With r2SCAN+U shifted to the HSE06 gap, we obtain for FeP₂O₇ [P2₁] an index of refraction for b-polarized light (589 nm) of 0.86, a refractive index at 38° from [001] at a wavelength of 589 nm of 1.10 and a principal refractive index at 589 nm (23° from a) of 2.02. With r2SCAN shifted to the HSE06 gap, we obtain for AgZnF5 [C2/c] a refractive index at 4° from [001] at a wavelength of 589 nm of 1.51, an index of refraction for b-polarized light (589 nm) of 2.67 and a refractive index at 589 nm nearly normal to the bc plane of 3.31. Calculations on GaSiTe₃ [P-31m] with r2SCAN+rVV10 shifted to the HSE06 gap yield a refractive index at 589 nm (E ⊥ c) of 4.10 and a refractive index n in the crystallographic c direction at λ = 589 nm of 3.29. With r2SCAN shifted to the HSE06 gap, we obtain for EuBi2O4Br [P4/mmm] a refractive index at 589 nm (E ⊥ c) of 2.35 and a refractive index n in the crystallographic c direction at λ = 589 nm of 2.25. With r2SCAN+rVV10 shifted to the HSE06 gap, we obtain for C₅H₉NO [P2₁/c] a refractive index at 10° from [001] at a wavelength of 589 nm of 1.55, an index of refraction for b-polarized light (589 nm) of 1.64 and a principal refractive index at 589 nm (11° from a) of 1.73. With r2SCAN+U shifted to the HSE06 gap, we obtain for Ba₃Mn₂NbO₉ [C2/m] a refractive index at 35° from [001] at a wavelength of 589 nm of 3.66, an index of refraction for b-polarized light (589 nm) of 2.61 and a principal refractive index at 589 nm (37° from a) of 2.84. Calculations on CrRe2O8 [C2/m] with r2SCAN+U+rVV10 shifted to the HSE06 gap yield a principal refractive index at 589 nm (30° from a) of 0.52, a refractive index at 28° from [001] at a wavelength of 589 nm of 2.22 and an index of refraction for b-polarized light (589 nm) of 2.34. Calculations on TiO(SeO₄) [Pnma] with r2SCAN shifted to the HSE06 gap yield a RI at 589 nm (along a) of 1.87, an index of refraction for b-polarized light (589 nm) of 2.07 and a refractive index n in the crystallographic c direction at λ = 589 nm of 1.92. With r2SCAN+U shifted to the HSE06 gap, we obtain for Tl2MnCrF6 [I4/mmm] a refractive index at 589 nm (E ⊥ c) of 1.83 and a refractive index n in the crystallographic c direction at λ = 589 nm of 1.82. With r2SCAN+rVV10 shifted to the HSE06 gap, we obtain for Pd2Se3 [Pmmn] a RI at 589 nm (along a) of 4.70, an index of refraction for b-polarized light (589 nm) of 4.20 and a refractive index n in the crystallographic c direction at λ = 589 nm of 4.28. Calculations on Sr₂SnBiAs [P2₁/m] with r2SCAN shifted to the HSE06 gap+SOC yield an index of refraction for b-polarized light (589 nm) of 3.78, a principal refractive index at 589 nm (52° from a) of 3.49 and a refractive index at 36° from [001] at a wavelength of 589 nm of 4.49. With r2SCAN+rVV10 shifted to the HSE06 gap, we obtain for C₂H₂BF₃IN [P2₁/c] an index of refraction for b-polarized light (589 nm) of 1.61, a principal refractive index at 589 nm (53° from a) of 1.64 and a refractive index at 33° from [001] at a wavelength of 589 nm of 1.84. Calculations on Cs₂AgF₆ [I4/mmm] with r2SCAN shifted to the HSE06 gap yield a refractive index at 589 nm (E ⊥ c) of 1.66 and a refractive index n in the crystallographic c direction at λ = 589 nm of 1.60. Calculations on Cs₂CaGeI₆ [P4/mmm] with r2SCAN+rVV10 shifted to the HSE06 gap yield a refractive index at 589 nm (E ⊥ c) of 2.83 and a refractive index n in the crystallographic c direction at λ = 589 nm of 2.28. Calculations on Sr4Nb2O9 [P-1] with r2SCAN shifted to the HSE06 gap yield a refractive index at 589 nm approximately along c* of 2.05, a principal refractive index at 589 nm (29° from a) of 2.08 and a RI at 589 nm (vibration direction 59° from b) of 2.09. Calculations on C16H28Cl2N4PdS2 [P-1] with r2SCAN+rVV10 shifted to the HSE06 gap yield a RI at 589 nm (vibration direction 42° from b) of 1.68, a principal refractive index at 589 nm (21° from a) of 1.77 and a refractive index at 32° from [001] at a wavelength of 589 nm of 1.78. Calculations on Lu₂ZrO₅ [Cmcm] with r2SCAN shifted to the HSE06 gap yield a RI at 589 nm (along a) of 1.89, an index of refraction for b-polarized light (589 nm) of 1.93 and a refractive index n in the crystallographic c direction at λ = 589 nm of 1.93. Calculations on Tl₄La₃PuS₈ [R-3m] with r2SCAN+rVV10 shifted to the HSE06 gap yield a refractive index at 589 nm (E ⊥ c) of 2.49 and a refractive index n in the crystallographic c direction at λ = 589 nm of 2.46. Calculations on BaCu₂P₂S₆ [P-1] with r2SCAN shifted to the HSE06 gap yield a refractive index at 8° from [001] at a wavelength of 589 nm of 2.30, a principal refractive index at 589 nm (12° from a) of 2.54 and a RI at 589 nm (vibration direction 43° from b) of 2.59. Calculations on Bi₂Sn₃S₈ [C2/m] with r2SCAN+rVV10 shifted to the HSE06 gap yield a refractive index at 589 nm approximately along c* of 3.27, an index of refraction for b-polarized light (589 nm) of 3.47 and a principal refractive index at 589 nm (5° from a) of 3.78. Calculations on Rb₂CuP [Cmcm] with r2SCAN+rVV10 shifted to the HSE06 gap yield a RI at 589 nm (along a) of 2.44, an index of refraction for b-polarized light (589 nm) of 2.84 and a refractive index n in the crystallographic c direction at λ = 589 nm of 3.01. With r2SCAN+rVV10 shifted to the HSE06 gap, we obtain for C₁₄H₁₂CoN₄O₂ [C2/c] an index of refraction for b-polarized light (589 nm) of 1.63, a principal refractive index at 589 nm (44° from a) of 1.69 and a refractive index at 38° from [001] at a wavelength of 589 nm of 1.83. Calculations on Er₂O₂(CN₂) [P-3m1] with r2SCAN shifted to the HSE06 gap yield a refractive index at 589 nm (E ⊥ c) of 1.85 and a refractive index n in the crystallographic c direction at λ = 589 nm of 2.22. Calculations on Sc₂V₂O₇ [C2/m] with r2SCAN+U shifted to the HSE06 gap yield a principal refractive index at 589 nm (18° from a) of 0.06, a refractive index at 28° from [001] at a wavelength of 589 nm of 2.06 and an index of refraction for b-polarized light (589 nm) of 2.11.